Computed values

Task: estimate the GGA-PBEsol result for B20-type MnGe (ε_biax = +1.5% in the (001) plane).
Answer: volume 13.1 Å³ per atom